DFT results

free-standing (011) slab of polar orthorhombic (Pca21) Hf0.5Zr0.5O2 with 8 cation layers, c-axis polarization, Hf and Zr occupying alternate planes, 1×2 lateral cell, adsorbed OH⁻ on the positive face and H⁺ on the negative face, each at a coverage of 1 per 75 Å²
functional: LDA on r2SCAN+rVV10 geometries
remark: not checked against measurements; includes the effect of the field from its faces' net charge; the bare film is only metastable
reaction energy relative to the bare film per pair of charges added to the surfaces, with uptake of H2O (negative if favorable): -3.180 eV

unsupported 5-cation-layer ZrO2 (111) slab cleaved from the centrosymmetric orthorhombic Pbcn phase, indexing cell 5.0 Å × 5.6 Å × 5.2 Å, HF uptake of 1 per 48 Å² per side
functional: one-shot HSE06 on r2SCAN+rVV10 orbitals and geometries
remark: not checked against measurements; the Pbcn crystal isn't quite a minimum; the bare film is only metastable; it may have no barrier to the lower form; only metastable
reaction energy per HF taken up by the bare film (negative if exothermic): -1.969 eV